When the reaction Si-C + CH3OH → Si-OCH3 + H-C of one molecule with one Si-C bond in SiCO glass without hydrogen (carbon content 9 at.%, represented by Si42C10O64) (3-bond average, typical sites) is calculated with r2SCAN+rVV10 (remark: barely checked against measurements; the glass is a bond-switching model; probably about 0.2 eV too low, to judge by coupled cluster on molecules), the energy of the transition state with respect to the separated reactants (free molecule and glass) is 2.72 eV. We ran r2SCAN on r2SCAN+rVV10 geometries on the reaction Zn-O + NH3 → Zn-NH2 + H-O of one molecule with one Zn-O bond in amorphous-phase InGaZnO4 (at one 1.97 Å bond picked for a low transition state, with the attacked Zn bonded to 5 O, and the leaving O to 2 Zn, 1 Ga and 1 In at angles of 91°, 104° and 148° to the bond) (remark: barely checked against measurements; a learned potential made the glass; other bonds change too; probably about 0.2 eV too low, to judge by coupled cluster on molecules; the search is unsure in glasses with a metal; the attacked bond doesn't fully break; includes a lasting rearrangement of the glass; a higher saddle may lie on the way) and found that its energy of the transition state with respect to the separated reactants (free molecule and glass) is 0.29 eV. We ran rev-vdW-DF2 on r2SCAN+rVV10 geometries on the reaction B-O + CH3OH → B-OCH3 + H-O of one molecule with one B-O bond in BPSG with an atomic ratio B:P:Si = 3:2:14 (modeled as Si28B6P4O75) (local environment of one typical 1.36 Å bond: 3 O around the attacked B, 1 B and 1 Si around the departing O, with a 139° bond angle at the latter) (remark: barely checked against measurements; the glass is a bond-switching model; probably about 0.2 eV too low, to judge by coupled cluster on molecules) and found that its energy of the transition state with respect to the separated reactants (free molecule and glass) is 1.32 eV. We ran r2SCAN+rVV10 on the reaction Si-O + H2 → Si-H + H-O of one molecule with one Si-O bond in amorphous-phase ZrSiO4 (one site selected for a low-lying product, d(Si–O) = 1.67 Å, attacked Si with 4 O neighbors, leaving O with 1 Si and 2 Zr, ∠ at O = 98° and 105° from this bond) (remark: barely checked against measurements; a learned potential made the glass; probably about 0.2 eV too low, to judge by coupled cluster on molecules; the search is unsure in glasses with a metal) and found that its energy of the transition state with respect to the separated reactants (free molecule and glass) is 1.72 eV and its activation energy Ea from the lowest-energy pre-reaction state at the bond is 1.81 eV. We ran PBE0-D3(BJ) on r2SCAN+rVV10 geometries on the reaction La-O + NH3 → La-NH2 + H-O of one molecule with one La-O bond in amorphous La2Hf2O7 (at one 2.43 Å bond picked for a low transition state, with the attacked La bonded to 5 O, and the leaving O to 1 Hf and 2 La at angles of 118° and 129° to the bond) (remark: barely checked against measurements; a learned potential made the glass; other bonds change too; probably about 0.2 eV too low, to judge by coupled cluster on molecules; the search is unsure in glasses with a metal; the attacked bond doesn't fully break) and found that its energy of the transition state with respect to the separated reactants (free molecule and glass) is 0.11 eV and its activation energy Ea from the lowest-energy pre-reaction state at the bond is 0.26 eV. When the etch step (*NH)2(*O)SiF + HF(g) + HF(g) → (*NH)(*O)SiF2 + *NH2 + HF(g) (HF breaking the Si-N back bond, with a second HF as the proton's relay) on non-crystalline Si2N2O with functional groups at areal densities of 1.7 nm⁻² (NH2), 3.4 nm⁻² (OH) and 3.4 nm⁻² (NH) (site: Si, initial bonds (Å): F 1.59, O 1.64, N 1.69, N 1.71, bond broken: 1.71 Å, cell area: 1.18 nm²) is calculated with RPBE//r2SCAN+rVV10 (remark: r2SCAN+rVV10 missed its lab check on barriers; a higher saddle may lie on the way; its edge-sharing tetrahedra may be unusually reactive; one patch of a glass that a learned potential made; one site of one small amorphous model; the saddle covers only a later part of the step; the saddle covers only part of the step; the surface is metastable, as it has a lower form), the TS energy relative to isolated reactants is -0.04 eV and the reverse activation barrier with respect to the adsorbed final state is 0.84 eV. We ran r2SCAN on r2SCAN+rVV10 geometries on the reaction Se-Se + H2O → Se-OH + H-Se of one molecule with one Se-Se bond in amorphous As2Se3 (at one 2.36 Å bond picked as typical, with the attacked Se bonded to 1 Se and 1 As, and the leaving Se to 1 Se and 1 As at an angle of 108° to the bond) (remark: barely checked against measurements; a learned potential made the glass; probably about 0.2 eV too low, to judge by coupled cluster on molecules; the highest of 2 saddles) and found that its energy of the transition state with respect to the separated reactants (free molecule and glass) is 2.39 eV and its activation energy Ea from the lowest-energy pre-reaction state at the bond is 2.60 eV. When the etch step (*Ge)GeBr3 + Br(g) → *Ge• + GeBr4(g) (Br• breaking the last Ge-Ge back bond; once the site has reacted with 2 HBr) on Ge(111) whose top-layer Ge atoms each carry one H (1.25 nm² supercell) is calculated with HSE06-D3(BJ)//r2SCAN+rVV10 (remark: this method missed its lab check on barriers; a barrierless path may exist; its electronic state is in doubt; semilocal DFT tends to lower or remove radicals' barriers; without the halogen atom's spin-orbit coupling), the transition state energy with respect to the separated reactants is 0.34 eV. When the reaction Si-H + HBr → Si-Br + H2 of one molecule with one Si-H bond in H12Si108 model of a-Si:H with 10% H (one 1.49 Å Si–H bond picked for a low transition state, attacked Si bonded to H at 1.49 Å and Si at 2.32, 2.32 and 2.35 Å, leaving H bonded to 1 Si) is calculated with rev-vdW-DF2 on r2SCAN+rVV10 geometries (remark: barely checked against measurements; a learned potential made the glass; other bonds change too; some cells of the glass have a lower form; probably about 0.2 eV too low, to judge by coupled cluster on molecules; the highest of 3 saddles; a higher saddle may lie on the way), the energy of the transition state with respect to the separated reactants (free molecule and glass) is -0.07 eV. We ran rev-vdW-DF2//r2SCAN+rVV10 on the ligand transfer F* + Al(CH3)3 → CH3* + AlF(CH3)2, which hands CH3 to a top Ga atom (originally bonded to 3 F and 2 O) on fluorinated (010)-oriented beta-phase Ga2O3, fluorine areal density 11.6×10¹⁴ cm⁻² (1.37 nm² supercell) (remark: r2SCAN+rVV10 missed its lab check on barriers; a bond has opened before the start, over an unknown barrier; the saddle may be that of another motion; the surface is metastable, as it has a lower form) and found that its transition state energy with respect to the separated reactants is -1.99 eV and its reverse barrier height referenced to the adsorbed products is 0.61 eV. We ran r2SCAN+rVV10 on the reaction Ge-Ge + CH3OH → Ge-OCH3 + H-Ge of one molecule with one Ge-Ge bond in amorphous-phase GeSe (typical single bond, r = 2.6 Å, attacked Ge (3 Se, 1 Ge), leaving Ge (2 Se, 1 Ge, at 94° and 103° to the bond)) (remark: barely checked against measurements; a learned potential made the glass; probably about 0.2 eV too low, to judge by coupled cluster on molecules; the attacked bond doesn't fully break) and found that its energy of the transition state with respect to the separated reactants (free molecule and glass) is 2.12 eV and its activation energy Ea from the lowest-energy pre-reaction state at the bond is 1.98 eV. When the reaction Si-N + HBr → Si-Br + H-N of one molecule with one Si-N bond in a-SiOCN (11 at.% H, Si40O40N18C10H14 supercell) (one representative reaction site, 1.74 Å bond, target Si linked to 3 O and 1 N, leaving-group N linked to 1 H and 2 Si at 107° and 139° to that bond) is calculated with rev-vdW-DF2 on r2SCAN+rVV10 geometries (remark: barely checked against measurements; the glass is a bond-switching model; probably about 0.2 eV too low, to judge by coupled cluster on molecules; the attacked bond doesn't fully break), the energy of the transition state with respect to the separated reactants (free molecule and glass) is 1.77 eV and the activation energy Ea from the lowest-energy pre-reaction state at the bond is 2.21 eV. When the reaction Ta-N + HBr → Ta-Br + H-N of one molecule with one Ta-N bond in amorphous Ta3N5 (at one 2.12 Å bond picked as typical, with the attacked Ta bonded to 6 N, and the leaving N to 4 Ta at angles of 88°, 99° and 171° to the bond) is calculated with rev-vdW-DF2 on r2SCAN+rVV10 geometries (remark: barely checked against measurements; a learned potential made the glass; other bonds change too; probably about 0.2 eV too low, to judge by coupled cluster on molecules; the search is unsure in glasses with a metal; leaves out any barrier to the bond's final parting), the energy of the transition state with respect to the separated reactants (free molecule and glass) is 4.04 eV and the activation energy Ea from the lowest-energy pre-reaction state at the bond is 0.26 eV. When the etch step (*Si)2(*SiCl)SiCl + Cl(g) → (*Si)(*SiCl)SiCl2 + *Si• (Cl• breaking the Si-Si back bond; biaxially strained by -2%) on Si(100)(2×1)-Cl, one Cl atop each dimer atom (1.14 nm² supercell) is calculated with rev-vdW-DF2//r2SCAN+rVV10 (remark: r2SCAN+rVV10 missed its lab check on barriers; a barrierless path may exist; a lower path may exist; semilocal DFT tends to lower or remove radicals' barriers; the saddle may be that of another motion; without the halogen atom's spin-orbit coupling), the transition state energy with respect to the separated reactants is -0.22 eV. We ran rev-vdW-DF2 on r2SCAN+rVV10 geometries on the reaction Si-O + HBr → Si-Br + H-O of one molecule with one Si-O bond in amorphous SiO2 with one OH group to six Si (modelled as Si36O75H6) (at one 1.64 Å bond picked for a low transition state, with the attacked Si bonded to 4 O, and the leaving O to 2 Si at an angle of 125° to the bond) (remark: barely checked against measurements; the glass is a bond-switching model; probably about 0.2 eV too low, to judge by coupled cluster on molecules; the highest of 2 saddles; a higher saddle may lie on the way) and found that its energy of the transition state with respect to the separated reactants (free molecule and glass) is 0.61 eV and its activation energy Ea from the lowest-energy pre-reaction state at the bond is 1.05 eV. We ran PBE0-D3(BJ) on r2SCAN+rVV10 geometries on the reaction Si-N + H2 → Si-H + H-N of one molecule with one Si-N bond in amorphous-phase Hf2Si2O5N2 (3-bond average, typical sites) (remark: barely checked against measurements; a learned potential made the glass; probably about 0.2 eV too low, to judge by coupled cluster on molecules; the search is unsure in glasses with a metal; many such bonds gave no path; at some sites the attacked bond doesn't fully break; at some sites a higher saddle may lie on the way) and found that its energy of the transition state with respect to the separated reactants (free molecule and glass) is 2.61 eV and its activation energy Ea from the lowest-energy pre-reaction state at the bond is 2.52 eV. When the reaction Mg-O + NH3 → Mg-NH2 + H-O of one molecule with one Mg-O bond in amorphous-phase MgSiO3 (3-bond average, typical sites) is calculated with r2SCAN on r2SCAN+rVV10 geometries (remark: barely checked against measurements; a learned potential made the glass; probably about 0.2 eV too low, to judge by coupled cluster on molecules; the search is unsure in glasses with a metal; at some sites the attacked bond doesn't fully break; at some sites a higher saddle may lie on the way), the energy of the transition state with respect to the separated reactants (free molecule and glass) is 2.43 eV. When the reaction Nb-O + HF → Nb-F + H-O of one molecule with one Nb-O bond in amorphous Nb2O5 (at one 2 Å bond picked as typical, with the attacked Nb bonded to 6 O, and the leaving O to 2 Nb at an angle of 163° to the bond) is calculated with rev-vdW-DF2 on r2SCAN+rVV10 geometries (remark: barely checked against measurements; a learned potential made the glass; other bonds change too; probably about 0.2 eV too low, to judge by coupled cluster on molecules; the search is unsure in glasses with a metal; the attacked bond doesn't fully break), the energy of the transition state with respect to the separated reactants (free molecule and glass) is 0.29 eV. When the reaction S-S + HBr → S-Br + H-S of one molecule with one S-S bond in amorphous-phase GeS2 (at one 2.06 Å bond picked for a low transition state, with the attacked S bonded to 1 S and 1 Ge, and the leaving S to 2 S at an angle of 107° to the bond) is calculated with rev-vdW-DF2 on r2SCAN+rVV10 geometries (remark: barely checked against measurements; a learned potential made the glass; probably about 0.2 eV too low, to judge by coupled cluster on molecules; the highest of 3 saddles; a higher saddle may lie on the way), the energy of the transition state with respect to the separated reactants (free molecule and glass) is 0.71 eV and the activation energy Ea from the lowest-energy pre-reaction state at the bond is 1.10 eV. We ran PBE0-D3(BJ) on r2SCAN+rVV10 geometries on the reaction Si-O + H2S → Si-SH + H-O of one molecule with one Si-O bond in fluorosilicate glass (SiOF) with 7% F (modelled as Si36F8O68) (at one 1.61 Å bond picked as typical, with the attacked Si bonded to 4 O, and the leaving O to 2 Si at an angle of 168° to the bond) (remark: barely checked against measurements; the glass is a bond-switching model; probably about 0.2 eV too low, to judge by coupled cluster on molecules) and found that its energy of the transition state with respect to the separated reactants (free molecule and glass) is 2.08 eV and its activation energy Ea from the lowest-energy pre-reaction state at the bond is 1.88 eV. When the reaction Mg-O + NH3 → Mg-NH2 + H-O of one molecule with one Mg-O bond in amorphous-phase CaMgSi2O6 (minimum over the sampled bonds of this type) is calculated with rev-vdW-DF2 on r2SCAN+rVV10 geometries (remark: barely checked against measurements; a learned potential made the glass; probably about 0.2 eV too low, to judge by coupled cluster on molecules; the search is unsure in glasses with a metal; not counting bonds whose product is barely a minimum), the energy of the transition state with respect to the separated reactants (free molecule and glass) is 1.03 eV. When the reaction O-H* + SnCl2 → O-SnCl* + HCl (first ligand exchange) on hydroxylated rutile-SnO2(110) carrying 4.7 terminal OH nm⁻² and 4.7 bridging OH nm⁻² (1.29 nm² supercell) is calculated with HSE06-D3(BJ)//r2SCAN+rVV10 (remark: r2SCAN+rVV10 missed its lab check on barriers; a lower path may exist; sensitive to the slab's thickness), the ETS relative to separated reactants is -0.52 eV and the Eb,rev referenced to the adsorbed products is 0.18 eV. When the reaction P-O + HBr → P-Br + H-O of one molecule with one P-O bond in PSG with a 1:8 P:Si atomic ratio (modeled as Si32P4O74) (local environment of one typical 1.54 Å bond: 4 O around the attacked P, 1 P and 1 Si around the departing O, with a 157° bond angle at the latter) is calculated with PBE0-D3(BJ) on r2SCAN+rVV10 geometries (remark: barely checked against measurements; the glass is a bond-switching model; probably about 0.2 eV too low, to judge by coupled cluster on molecules), the energy of the transition state with respect to the separated reactants (free molecule and glass) is 2.14 eV and the activation energy Ea from the lowest-energy pre-reaction state at the bond is 2.57 eV. When the reaction Si-O + H2S → Si-SH + H-O of one molecule with one Si-O bond in amorphous-phase HfSiO4 (minimum over the sampled bonds of this type) is calculated with PBE0-D3(BJ) on r2SCAN+rVV10 geometries (remark: barely checked against measurements; a learned potential made the glass; probably about 0.2 eV too low, to judge by coupled cluster on molecules; the search is unsure in glasses with a metal; the molecule may have easier ways to react; the attacked bond doesn't fully break; a higher saddle may lie on the way), the energy of the transition state with respect to the separated reactants (free molecule and glass) is 0.18 eV. When the reaction Si-C + CH3OH → Si-OCH3 + H-C of one molecule with one Si-C bond in a-SiBCN (8 at.% H, Si28B24N54C8H10 supercell) (for a single 1.82 Å bond selected for its low transition-state energy, attacked Si coordinated by 3 N and 1 C, leaving C by 1 B and 2 Si at 106° and 133° to that bond) is calculated with r2SCAN on r2SCAN+rVV10 geometries (remark: barely checked against measurements; the glass is a bond-switching model; other bonds change too; this glass's gap and easiest reactions may be those of defects; probably about 0.2 eV too low, to judge by coupled cluster on molecules; the attacked bond doesn't fully break; counted from a lower form of the glass), the energy of the transition state with respect to the separated reactants (free molecule and glass) is 0.36 eV. When the reaction Si-O + H2 → Si-H + H-O of one molecule with one Si-O bond in borosilicate glass (Si30B8O72 model, Si:B = 15:4) (at a typical Si–O–Si linkage of 126°, breaking bond 1.63 Å, target Si bonded to 4 O, leaving O to 2 Si) is calculated with r2SCAN+rVV10 (remark: barely checked against measurements; the glass is a bond-switching model; probably about 0.2 eV too low, to judge by coupled cluster on molecules), the energy of the transition state with respect to the separated reactants (free molecule and glass) is 2.62 eV and the activation energy Ea from the lowest-energy pre-reaction state at the bond is 2.68 eV. We ran r2SCAN+rVV10 on the reaction Zr-O + NH3 → Zr-NH2 + H-O of one molecule with one Zr-O bond in amorphous-phase Zr2Al2O7 (a single bond of length 2.17 Å selected for low TS energy, target Zr bound to 7 O, departing O bound to 1 Al plus 2 Zr at 99° and 138° from the bond) (remark: barely checked against measurements; a learned potential made the glass; probably about 0.2 eV too low, to judge by coupled cluster on molecules; the search is unsure in glasses with a metal; the attacked bond doesn't fully break) and found that its energy of the transition state with respect to the separated reactants (free molecule and glass) is 1.03 eV and its activation energy Ea from the lowest-energy pre-reaction state at the bond is 1.27 eV. When the reaction Si-O + H2S → Si-SH + H-O of one molecule with one Si-O bond in porous carbon-doped oxide (SiCOH) with a methyl-to-silicon ratio of 2:3 (Si27C18O45H54 supercell) (single typical site: bond length 1.62 Å, Si under attack with 3 O and 1 C neighbors, departing O with 2 Si neighbors and a bond angle of 141°) is calculated with r2SCAN+rVV10 (remark: barely checked against measurements; the glass is a bond-switching model; probably about 0.2 eV too low, to judge by coupled cluster on molecules), the energy of the transition state with respect to the separated reactants (free molecule and glass) is 1.73 eV and the activation energy Ea from the lowest-energy pre-reaction state at the bond is 2.02 eV. We ran r2SCAN+rVV10 on the reaction Se-Se + HCl → Se-Cl + H-Se of one molecule with one Se-Se bond in amorphous-phase GeSe2 (representative 2.35 Å Se–Se bond, attacked Se with 1 Se + 1 Ge neighbours, leaving Se with 1 Se + 1 Ge at 99° to the bond) (remark: barely checked against measurements; a learned potential made the glass; other bonds change too; probably about 0.2 eV too low, to judge by coupled cluster on molecules) and found that its energy of the transition state with respect to the separated reactants (free molecule and glass) is 1.23 eV and its activation energy Ea from the lowest-energy pre-reaction state at the bond is 1.68 eV. When the reaction O-H* + Cr(acac)3 → O-Cr(acac)2* + Hacac (first ligand exchange) on α-cristobalite SiO2(101) with 4.9 single silanols per nm² (1.63 nm² cell) is calculated with HSE06-D3(BJ)//r2SCAN+rVV10 (remark: r2SCAN+rVV10 missed its lab check on barriers; a structure isn't fully relaxed; the saddle may be that of another motion), the ETS relative to separated reactants is -0.36 eV. We ran r2SCAN+rVV10 on the reaction Zn-O + NH3 → Zn-NH2 + H-O of one molecule with one Zn-O bond in amorphous-phase ZnSnO3 (at one typical 1.91 Å bond of the attacked ZnO4 unit, leaving O shared by 2 Zn and 1 Sn, its other bonds at 103° and 117° to this one) (remark: barely checked against measurements; a learned potential made the glass; other bonds change too; probably about 0.2 eV too low, to judge by coupled cluster on molecules; the search is unsure in glasses with a metal; includes a lasting rearrangement of the glass) and found that its energy of the transition state with respect to the separated reactants (free molecule and glass) is 1.56 eV. When the reaction Si-C + H2S → Si-SH + H-C of one molecule with one Si-C bond in amorphous organosilica (SiCOH) with a quarter of its siloxane linkages replaced by Si-CH2-Si (represented by Si32C16O48H32) (for one representative 1.84 Å Si–C bond, attacked Si coordinated by 3 O and 1 C, leaving C by 2 H and 2 Si, at 110°, 110° and 110° to the breaking bond) is calculated with PBE0-D3(BJ) on r2SCAN+rVV10 geometries (remark: barely checked against measurements; the glass is a bond-switching model; other bonds change too; probably about 0.2 eV too low, to judge by coupled cluster on molecules), the energy of the transition state with respect to the separated reactants (free molecule and glass) is 2.62 eV and the activation energy Ea from the lowest-energy pre-reaction state at the bond is 3.13 eV.